CoAuTe₄ [P2/m] | r²SCAN+rVV10 | elastic constant (C11) 62.9 GPa | elastic constant (C12) 25.4 GPa | elastic constant (C13) 11.6 GPa | elastic constant (C22) 137 GPa | elastic constant (C23) 28.9 GPa | elastic constant (C33) 68.8 GPa
V₅W₄Rh [P4/mmm] | r2SCAN meta-GGA | elastic constant (C11) 395 GPa | elastic constant (C12) 209 GPa | elastic constant (C13) 174 GPa | elastic constant (C33) 413 GPa | elastic constant (C44) 53.7 GPa | elastic constant (C66) 62.3 GPa
CaAg₂F₆ [P-1] | r²SCAN+rVV10 | elastic constant (C44) 24.9 GPa | elastic constant (C55) 36.1 GPa | elastic constant (C66) 26.4 GPa | elastic constant (C14) -7.8 GPa | elastic constant (C15) 0.5 GPa | elastic constant (C16) 4.0 GPa
Y₃PtAl₃ [C2/m] | r2SCAN meta-GGA | elastic constant (C44) 51.4 GPa | elastic constant (C55) 40.1 GPa | elastic constant (C66) 33.6 GPa | elastic constant (C15) -8.5 GPa | elastic constant (C25) 7.5 GPa | elastic constant (C35) -2.8 GPa
KBa₂ReN₄ [P2₁] | r2SCAN meta-GGA | elastic constant (C11) 103 GPa | elastic constant (C12) 27.4 GPa | elastic constant (C13) 47.3 GPa | elastic constant (C22) 70.1 GPa | elastic constant (C23) 40.2 GPa | elastic constant (C33) 84.1 GPa
BaLaNi₂Sb₂ [P-3m1] | r²SCAN+rVV10 | elastic constant (C11) 121 GPa | elastic constant (C12) 74.8 GPa | elastic constant (C13) 41.8 GPa | elastic constant (C33) 101 GPa | elastic constant (C44) 36.0 GPa | elastic constant (C14) -0.8 GPa
MoPt2-type CrNi2 [Immm] | r2SCAN meta-GGA | elastic constant (C11) 336 GPa | elastic constant (C12) 150 GPa | elastic constant (C13) 52.5 GPa | elastic constant (C22) 267 GPa | elastic constant (C23) 136 GPa | elastic constant (C33) 360 GPa
Fe₃Zn₅ [Cmmm] | r2SCAN meta-GGA | elastic constant (C11) 164 GPa | elastic constant (C12) 92.5 GPa | elastic constant (C13) 129 GPa | elastic constant (C22) 180 GPa | elastic constant (C23) 91.8 GPa | elastic constant (C33) 164 GPa
TiCuAu₄ [Pmmm] | r2SCAN meta-GGA | elastic constant (C11) 171 GPa | elastic constant (C12) 142 GPa | elastic constant (C13) 133 GPa | elastic constant (C22) 170 GPa | elastic constant (C23) 150 GPa | elastic constant (C33) 186 GPa
Mg2Ag8Sb [C2/m] | r2SCAN meta-GGA | elastic constant (C46) 4.6 GPa
Cu₃AuF₈ [P-1] | r2SCAN meta-GGA | elastic constant (C11) 55.1 GPa | elastic constant (C12) 37.3 GPa | elastic constant (C13) 18.0 GPa | elastic constant (C22) 108 GPa | elastic constant (C23) 17.8 GPa | elastic constant (C33) 19.3 GPa
La₂AuAl₃ [P6₃/mmc] | r2SCAN meta-GGA | elastic constant (C11) 146 GPa | elastic constant (C12) 45.7 GPa | elastic constant (C13) 52.1 GPa | elastic constant (C33) 131 GPa | elastic constant (C44) 44.0 GPa
C₇H₁₄Ag₂N₄S₂ [P-1] | r²SCAN+rVV10 | elastic constant (C44) 8.2 GPa | elastic constant (C55) 11.7 GPa | elastic constant (C66) 7.4 GPa | elastic constant (C14) -4.4 GPa | elastic constant (C15) -10.2 GPa | elastic constant (C16) 3.3 GPa
LaFe₅ [P6/mmm] | r2SCAN meta-GGA | elastic constant (C11) 145 GPa | elastic constant (C12) 58.0 GPa | elastic constant (C13) 85.4 GPa | elastic constant (C33) 187 GPa | elastic constant (C44) 58.6 GPa
MgZn₂O₃ [Cc] | r2SCAN meta-GGA | elastic constant (C44) 37.7 GPa | elastic constant (C55) 38.2 GPa | elastic constant (C66) 55.2 GPa | elastic constant (C15) 23.9 GPa | elastic constant (C25) -24.8 GPa | elastic constant (C35) -0.8 GPa
B2 GdCd | r2SCAN meta-GGA | elastic constant (C11) 73.2 GPa | elastic constant (C12) 49.5 GPa | elastic constant (C44) 41.6 GPa